| crystal | case | method | remark | result |
|---|---|---|---|---|
| α-cristobalite SiO2(101) with 4.9 single silanols per nm² | reaction Zn-O-H* + SiH(NMe2)3 → Zn-O-SiH(NMe2)2* + HNMe2 (next cycle's ligand exchange; following O-H* + ZnMe2 → O-ZnMe* + CH4 and then O-ZnMe* + H2O → O-Zn(OH)* + CH4; the grafted Zn is bonded to one O and one OH of the surface), 1.63 nm² cell | r2SCAN+rVV10 | other bonds change too; the reference surface relaxed to a lower form | zero-point vibrational energy (ZPVE) correction to the barrier from the adsorbed state 0.11 eV |
| amorphous Si3N4 with 4.3 NH2 and 4.3 NH per nm² | reaction NH2* + H2S → SH* + NH3 (surface group's replacement), 1.16 nm² cell | r2SCAN+rVV10 | one patch of a glass that a learned potential made | zero-point vibrational energy (ZPVE) correction to the barrier from the adsorbed state 0.12 eV; vibrational zero-point contribution to the saddle-point energy relative to the reactants at infinite separation 0.17 eV; ZPE correction to the pre-reaction adsorption energy 0.05 eV |
| Ge(111) with every top Ge atom bearing a single H | etch step (*Ge)3Ge(NH2) + HF(g) → (*Ge)2GeF(NH2) + *GeH (HF breaking the Ge-Ge back bond), 1.25 nm² surface cell | r2SCAN+rVV10 | - | zero-point energy contribution to the activation energy from the adsorbed state -0.17 eV; difference in zero-point vibrational energy between the transition state and the separated reactants -0.07 eV; ZPE correction to the adsorption energy before reaction 0.1 eV; reaction ZPE change, ΔZPE_rxn (product minus separated reactants) 0.01 eV |